DFT results

| Formula | Space group | Functional | Shear modulus [GPa] | Young's modulus [GPa] | Poisson ratio | Density [g/cm³] | Hydrostatic bulk modulus [GPa] | Universal anisotropy index |
|---|---|---|---|---|---|---|---|---|
| Y4GaN2S | P-6m2 | r²SCAN | 66.8 | 166 | 0.25 | 5.35 | 109 | 0.04 |